DFT results

| Crystal | Symmetry | Case | Theory | Remark | Result |
|---|---|---|---|---|---|
| CH3CH(CH3)NC(CH3)NC(CH3)CH3 adsorbed on Cu(111) | - | - | RPBE//rev-vdW-DF2 | the same calculation in rev-vdW-DF2 missed its lab check | adsorption energy (negative if bound) 1.11 eV; formation energy (against CH4(g), NH3(g) and H2(g)) 10.42 eV |
| 4H-carborundum | P63mc | Ca_{Si}, site 2a, first coordination shell 4 × C, average site–C distance 1.88 Å | G0W0 from r2SCAN + r2SCAN relaxation energies | the host's gap may be too narrow; not converged with the cell's size; not checked against measurements | transition level above valence band (-1/-2) 1.73 eV |